Simulation summary

SnSrSeO6 (P312)
functional: r2SCAN
static relative permittivity: 9.6

AlYLaAg (F-43m), on the lattice of MgLaYAl
functional: HSE06
density of states within about 0.2 eV of the Fermi energy: 0.653 states/eV per atom
mean Fermi speed: 2.933 10⁵ m/s

IrMn3 (Pm-3n)
functional: r2SCAN
remark: not the ground state
near-EF spin polarization: -35.35 %
max. atomic spin moment ms: 3.851 Bohr magnetons
measured: IrMn3 (L12 (AuCu3 type), Pm-3m): ordered moment = 2.6 μB (for Mn)

YCsO2 (P63/mmc)
functional: RS-DDH
computed Eg: 4.87 eV

HfTa2W3C6 (P4/mmm)
functional: PET-MAD-S 1.6 (machine-learned potential)
average volume per atom: 10.8 Å³ per atom

L12 Pd3Fe, at 5 GPa
functional: r2SCAN
minimum optical phonon frequency ω_min at the Γ point (imaginary modes negative): 139.1 cm^-1

In2AuTi (P4/mmm), -3.6% uniaxial strain along [001], other dimensions held
functional: HSE06
minimum optical phonon frequency ω_min at the Γ point (imaginary modes negative): 62.50 cm^-1

HfW4Se10 (P-3m1)
functional: r2SCAN+rVV10
remark: without LO-TO splitting
ω_max(Γ): 267 cm^-1

quaternary Heusler CrFeCoGe (F-43m)
functional: LDA
average volume per atom: 10.9 Å³ per atom

BaGeP2S8 (C2/m)
functional: r2SCAN
minimum optical phonon frequency ω_min at the Γ point (imaginary modes negative): -42.71 cm^-1

Cd7MgO8 (P3m1)
functional: GW (G0W0@r2SCAN)
computed minimum direct band gap: 0.686 eV

Zr2InMg (P4/mmm)
functional: BLYP
density of states within about 0.2 eV of the Fermi energy: 0.977 states/eV per atom
mean Fermi speed: 2.973 10⁵ m/s

MgZn2In2O6 (R3m)
functional: MACE-MPA-0 (machine-learned potential)
formation energy per atom: -1.80 eV per atom

SnMg2Se4 (I-42m), on the lattice of Mg2GeSe4
functional: DD-r2SCANH
computed minimum direct band gap: 3.259 eV

Al4N2PSb (Pm)
functional: SevenNet-0 (machine-learned potential)
Voigt–Reuss–Hill shear modulus: 32.15 GPa
VRH Young's modulus: 86.17 GPa
isotropic Poisson ratio (VRH): 0.340
aggregate compressional wave velocity VP: 6.040 km s⁻¹
polycrystalline shear wave velocity: 2.974 km s⁻¹
Debye temperature ΘD from the average sound velocity: 390.7 K

Al3RhRu2 (Cmmm), on the lattice of Ru2NiAl3
functional: LDA
density of states within about 0.2 eV of the Fermi energy: 0.595 states/eV per atom

CdNaRbS2 (I-4m2)
functional: HSE06
computed minimum direct band gap: 2.563 eV

AlHg2AgTe4 (I-42m)
functional: PET-OMat-S (machine-learned potential)
remark: without LO-TO splitting
ω_max(Γ): 284 cm^-1

Ga3Al2N4Sb (R3m)
functional: HSE06
remark: doubtful
density of states within about 0.2 eV of the Fermi energy: 0.086 states/eV per atom

MgSnO2 (I4mm), +1% biaxial strain in the (100) plane, other dimensions held
functional: HSE06+BSE
index of refraction n at a wavelength of 589 nm accounting for electron-hole attraction: 2.360

Nb4Co (I4/m)
functional: PBEsol
bulk modulus B: 196 GPa

GaAlIn2S4 (Cm), +1% biaxial strain in the (010) plane, other dimensions held
functional: PBEsol
minimum optical phonon frequency ω_min at the Γ point (imaginary modes negative): 19.44 cm^-1
average electronic part of the relative permittivity: 9.080
static refractive index n(0) averaged over directions: 3.013

AlHfZr6 (P-6m2)
functional: HSE06
formation energy per atom: -0.11 eV per atom

ZnRb4P2 (R-3m)
functional: r2SCAN+SOC
computed minimum direct band gap: 1.235 eV

RuPdGe (P63/mmc)
functional: HISS
density of states within about 0.2 eV of the Fermi energy: 0.472 states/eV per atom

Co4AlGa2Ge (Pmmm)
functional: HSE06
remark: doubtful
highest zone-center phonon frequency of the computed cell: 337.2 cm^-1

HfTi2GeC4 (P3m1)
functional: r2SCAN
conduction-band effective mass: 0.53 m_e

RbIF (I4/mmm)
functional: GW (G0W0@r2SCAN)
computed Eg: 4.23 eV

BiAlCd2O6 (R3)
functional: SevenNet-l3i5 (machine-learned potential)
formation energy per atom: -1.41 eV per atom

Cd2GeSn3Se6 (C2/m)
functional: PBEsol
remark: doubtful: the cell and its end members may not have kept one structure
ΔH_mix relative to CdSnSe2 (P4/mmm) and GeSnSe2 (P4/mmm): 6.583 meV/atom

InSbS4 (P2/m)
functional: rVV10
average volume per atom: 23.4 Å³ per atom

TiAg3F7 (Cm)
functional: r2SCAN
cell parameter a: 7.610 Å
b lattice parameter: 7.376 Å
unit-cell edge length c: 6.113 Å
crystallographic density Dx: 5.632 g cm⁻³
mean nearest-neighbour distance: 2.051 Å
cell angle beta (conventional cell): 119.9 °